Calculated properties

rSCAN run on stannite-type Cu2ZnSiTe4, [110] axis strained uniaxially by +3% finished: calculated E_g (direct) = 0.435 eV; vs observed: unstrained Cu2ZnSiTe4 (tetragonal, I-42m): band gap 1.47 eV